Within PBEsol, the yttrium chromium nickel germanide Y2CrNiGe4 [Amm2, orthorhombic] (remark: not the ground state) is found to have a net magnetic moment of 0.40 μB/atom.